1. Au6AgSn intermetallic [P-6m2], neutral native Ag interstitial, 24 atoms/cell: r²SCAN density of states within about 0.4 eV of the Fermi level 0.255 states/eV per atom
2. TiMnRhSn intermetallic [F-43m], neutral Sn vacancy, 32 atoms/cell: CAM-B3LYP calculated widest gap near the Fermi level 2.210 eV, calculated gap between filled and empty levels 2.210 eV, net spin moment of the cell 14 μB, largest spin moment on one atom 3.919 μB
3. MgCd4O5 [I4/m]: HSE06 calculated band gap 1.33 eV
4. AgAlS2O8 [C2/m]: HLE17 (remark: doubtful) hole mass (harmonic mean over directions) 3.379 m_e
5. strontium zirconium oxide (SrZrO3) [C2/c], (010) face, 10.0 Å thick layer: r²SCAN ionization energy 4.75 eV
6. RuNi3Al4 intermetallic [P4/mmm], (110) face, 10.4 Å thick layer: HISS work function 4.94 eV
7. Y4AsP2 [P2_1/m], neutral As antisite on the P site, relative to the pure elements, supercell of 28 atoms: PBEsol formation energy 0.36 eV
8. magnesium cadmium zinc selenide (Mg2CdZnSe4) [I-42m], (100) face, 8.9 Å thick layer: r²SCAN calculated smallest direct gap 0.659 eV
9. scandium nickel aluminum silicide (Sc3NiAl3Si2) [P-62m], (10-10) face, 22.7 Å thick layer: r²SCAN surface energy 1.43 J/m2
10. manganese mercury telluride (MnHgTe2) [R-3m], Ga-for-Hg substitution, 1 out of 7: PBEsol+DMFT largest lasting moment of a d shell in the paramagnet 3.390 μB, largest instantaneous moment of a d shell 3.571 μB
11. Tl2PdClBr3 [Amm2]: optB88-vdW (remark: doubtful: it includes the strain energy of another functional's geometry) formation energy -0.93 eV/atom
12. InAlCl6 [C2], sheet, 2 layers: r2SCAN+D3(BJ) cleavage energy 0.19 J/m2